1. MgZnAl4O8 (space group F-43m): DFT-LDA (remark: doubtful: it includes the strain energy of another functional's geometry) ΔH<sub>mix</sub> relative to ZnAl<sub>2</sub>O<sub>4</sub> (Fd-3m) and MgAl<sub>2</sub>O<sub>4</sub> (Fd-3m) -4.246 meV/atom